Calculated properties

Calculations on a surface Al atom (bonded to 5 O, and to O of the adsorbate; 1.9 Å below the adsorbate-free surface's top heavy atom) beside intact adsorbed acetylacetone (enol) on amorphous Al<sub>2</sub>O<sub>3</sub> with 7.2 OH groups/nm² (adsorbed at an areal density of 0.90/nm²) with PBEsol ΔSCF on r2SCAN+rVV10 geometries (remark: one small patch, and a learned potential made the glass; the surface is metastable, as it has a lower form) yield an Al 2p3/2 core-level shift with respect to the substrate line of 0.73 eV.